Calculations on an In atom (bonded to 5 O at 2.06 to 2.34 Å) in amorphous InGaZnO4 (a-InGaZnO4) (defect-free, melt-quenched sample 1) with r2SCAN with semicore states (remark: such values missed their lab check, which had only other elements; a learned potential made the glass) yield a QCC C_Q for In-115 of 271 MHz.